First-principles data

crystal; symmetry; system; method; remark; result
TlAt; Fm-3m; (001) surface, 10.5 Å film; DFT (PBEsol); -; E_vac − E_CBM 3.35 eV
monoclinic Hg3SSe2; Cc; -; DFT (PBEsol); -; lowest ω_opt(Γ) (< 0 if imaginary) 21.98 1/cm
rhombohedral Cd2SSe; R3m; neutral V_Se (site 1 of 4), relative to the pure elements, supercell of 48 atoms; r2SCAN+rVV10; doubtful: it includes the strain energy of another functional's geometry; formation energy 3.02 eV
monoclinic MgV2O2F8; C2/m; 2D form, N = 3 layers; rVV10; -; energy of cleavage 0.18 J/m²
(11-20) rhombohedral Cd2Zn2S3Se surface; R3m; 8.0 Å thick film; HSE06 hybrid DFT; -; calculated Eg (direct) 2.797 eV
(100) tetragonal Rb2NiBr5 surface; I4mm; 14.9 Å thick film; r2SCAN+rVV10; -; total magnetic moment per atom 0.12 μ_B/atom
PbO2; Pnnm; (010) surface, 12.5 Å film; HSEsol+SOC; -; calculated Eg (direct) 1.159 eV
monoclinic MgZn3S2Te2; Cm; -; r2SCAN0; -; calculated energy gap 2.34 eV
PtNiGe2; P21/m; -; HSE06 hybrid DFT; -; calculated energy gap 0.00 eV
rhombohedral BaAu6Si8; R-3; Ge_Si (6-fold site), substitution level 1/16; PET-MAD-S 1.6 (machine-learned potential); -; ΔE_sub 0.18 eV
Ti2Ni3; Cmcm; -; PET-OMat-S (machine-learned potential); -; bulk elastic modulus 160 GPa
Sr3Ag3Zn8; C2/m; Ga substituting for Zn (5-fold site), 1 in 16; SevenNet-0 (machine-learned potential); -; ΔE_sub -0.36 eV
hexagonal ScHfN2; P6_3/mmc; neutral B_i, supercell of 32 atoms; HSE06 hybrid DFT; -; DOS within ~0.4 eV of EF 0.185 states/eV per atom
hexagonal cobaltous oxide (CoO); P6_3mc; (10-10)-oriented surface, 11.7 Å thick film; DFT (PBEsol); "not the ground state; doubtful"; max. atomic spin moment ms 2.027 μ_B
monoclinic Fe3Pt2Ni; C2/m; -; DFT (PBEsol); -; "DOS within ~0.2 eV of EF 0.683 states/eV per atom; spin polarisation of the electronic states near the Fermi level -47.92 %; max. atomic spin moment ms 2.831 μ_B"
cubic barium silicofluoride (BaSiF6); Fm-3m; (110)-oriented surface, 9.0 Å thick film; r2SCAN+D4; -; ionization energy 7.56 eV
LuAlNb2O8; P1; Ta substituting for Nb (6-fold site), 1 in 6; DD-PBE0; -; "calculated largest gap near EF 5.685 eV; calculated energy of the lowest unoccupied state relative to the highest occupied state 5.685 eV"
A15 trimolybdenum silicide; Pm-3n; Ir_Mo, substitution level 1/24; r2SCAN meta-GGA; -; DOS within ~0.4 eV of EF 0.499 states/eV per atom
(10-11) rhombohedral Ru2Pt3 surface; R-3m; 4.7 Å thick film; r2SCAN meta-GGA; -; "mean distance to the closest neighbouring atom 2.576 angstrom; extent of the slab's atomic coordinates along the surface normal 3.195 angstrom; minimum atomic pair distance r_min 2.529 angstrom"
Zr4VN4; I4/m; (110) surface, 9.8 Å film; DFT (PBEsol); -; WF 2.67 eV
(100) tetragonal Fr2PtH2 surface; I4/mmm; 8.8 Å thick film; MS-PBEl; -; ionization energy 1.75 eV
hexagonal W6P5N; P-62m; -; SevenNet-l3i5 (machine-learned potential); -; formation energy -0.30 eV atom⁻¹
rhombohedral Zn2In2O5; R3m; -; MACE-MPA-0 (machine-learned potential); -; "shear modulus (VRH average) 44.62 GPa; E_VRH 120.5 GPa; C11 208.3 GPa; C12 138.3 GPa; C13 82.38 GPa; C33 197.7 GPa"
trigonal BaCo2P2O8; P-3; neutral V_P, relative to the pure elements, supercell of 39 atoms; DFT (PBEsol); -; formation energy 8.67 eV
tetragonal nickel monoxide (NiO); I4/mmm; -; vdW-DF; -; total magnetic moment per atom 0.94 μ_B/atom
monoclinic AlInB2Sb3As; Cm; -; DFT-LDA; -; DOS within ~0.4 eV of EF 0.152 states/eV per atom
(10-10) hexagonal Ti2CoGa3 surface; P6_3/mmc; 8.7 Å thick film; r2SCAN+rVV10; -; WF 4.07 eV
(001) orthorhombic CaAuAl2 surface; Cmcm; 7.0 Å thick film; HSE06 hybrid DFT; -; WF 3.99 eV
(11-20) rhombohedral MgS2 surface; R-3m; 9.8 Å thick film; r2SCAN meta-GGA; -; E_vac − E_CBM 3.73 eV
monoclinic NaP2SbS6; P2_1; Ge_P (site 1 of 2), substitution level 1/8; HSE06 hybrid DFT; -; "cell length a 6.584 angstrom; unit cell dimension b 7.909 angstrom; c-axis lattice parameter 9.482 angstrom; mean dopant-site bond length (CN = 4) 2.270 angstrom; per-atom volume change ΔV/V0 1.411 %"
triclinic TaNb3As2P2; P1; Ti_Nb (next to 2 As and 4 P), substitution level 1/9; PET-OMat-S (machine-learned potential); -; ΔE_sub -0.29 eV
tetragonal Ag5Cu4; I4mm; -; HSE12; -; DOS within ~0.4 eV of EF 0.221 states/eV per atom